{"compound": "Si(111) slab with H atoms on the remaining surface sites", "system": "band of the symmetric Ge-H stretch of GeH3 bonded to Si (2 modes per cell) at the reacting site after the step Ge2H6(g) → GeH3* + GeH3* (at two neighbouring top atoms (bare Si and bare Si)), slab model with a cell area of 1.2 nm²", "method": "r²SCAN+rVV10", "remark": "not checked against measurements; the product may have lower forms", "out-of-plane IR intensity per cell [km/mol]": 53}
{"compound": "Si₃H₈* → SiH₃SiH₂SiH₂* + H* step on a NiSi(111) slab with Ni/Si termination and 1.9 Me-amd per nm² already adsorbed", "system": "1.54 nm² cell, Me-amd: N,N'-dimethylacetamidinate", "method": "harmonic transition-state theory on rev-vdW-DF2", "remark": "this method missed its lab check on clean surfaces' barriers; the layer rearranges into a higher form than its reference, and a lower one may exist; an adsorbed state may be short-lived; it may split as it lands; the search may have missed a lower arrangement of the layer; the saddle is mainly another motion than the bond's breaking; may be too fast, as any rise to the separated fragments isn't counted; a reactant or product has no intact minimum", "log10 of the forward rate constant in s⁻¹ at 200 °C": 8.6, "log10 of the forward rate constant in s⁻¹ at 300 °C": 9.1, "log10 of the forward rate constant in s⁻¹ at 400 °C": 9.5}
{"compound": "WN", "space_group": "Pm-3m", "system": "iron hopping between interstitial positions", "method": "optB86b-vdW on r²SCAN geometries", "remark": "not checked against measurements; a lower path may be missing", "3D migration barrier [eV]": 6.61, "solution energy at the highest saddle point, relative to bulk Fe [eV]": 7.00}
{"compound": "amorphous InGaZnO₄ (a-InGaZnO₄)", "system": "O atom (bonded to 3 In and 1 Zn; 3.35 Å from the defect) at an O vacancy (charge +2; the missing O was bonded to 2 In and 2 Ga; nearest metals In at 2.2 Å, Ga at 2.3 Å, Ga at 2.4 Å, In at 2.7 Å and Ga at 3.3 Å)", "method": "r²SCAN", "remark": "such values missed their lab check; a learned potential made the glass", "¹⁷O NMR quadrupolar coupling parameter C_Q [MHz]": -1.42, "quadrupolar asymmetry": 0.26}
{"compound": "A-La₂O₃", "system": "point defect Ag_La", "method": "DD-RSH-CAM", "remark": "less sure for a partly filled d or f shell; r2SCAN misplaces the host's 4f levels; a lower state may be missing; the host's gap may be too wide", "transition level ε(2−/4−) measured from the VBM [eV]": 5.27, "transition level ε(2−/4−) measured down from the CBM [eV]": 0.96}
{"compound": "IrCl₃* → IrCl₂* + Cl* elementary reaction on Si-terminated IrSi ((011) facet, axes b < a < c) with an Si precoverage of 7.6 per nm²", "system": "periodic surface cell of 1.57 square nanometres", "method": "rev-vdW-DF2", "remark": "this method missed its lab check on clean surfaces' barriers; an adsorbed state may be short-lived; it may split as it lands; no saddle, as the path falls straight to the products", "forward barrier on the proposed reaction coordinate, measured from the adsorbed reactant [eV]": 0.06}
{"compound": "OH-terminated amorphous Al₂O₃ (7.2 OH nm⁻²)", "system": "C atom (in C12H33HfN4; bonded to 3 H and C; 3.8 Å above the adsorbate-free surface's top heavy atom; one of 3 alike) of reacted Hf(NEtMe)4 (turned into C12H33HfN4 (with H from the slab, on O)), adsorption density 0.45 nm⁻²", "method": "HSE06 ΔSCF on r²SCAN+rVV10 geometries", "remark": "not checked against measurements; one small patch, and a learned potential made the glass; the surface is metastable, as it has a lower form; other products may be lower", "C 1s core-level shift vs. C bound to 3 H and another C in gas-phase TEMAH [eV]": 0.02}
{"compound": "a-GaZnO (Ga:Zn = 5:1)", "system": "O atom (bonded to 3 Ga at 1.80 to 2.05 Å), defect-free quenched configuration #8", "method": "r²SCAN", "remark": "such values missed their lab check; a learned potential made the glass", "¹⁷O NMR quadrupolar coupling parameter C_Q [MHz]": -4.26, "quadrupolar asymmetry": 0.72}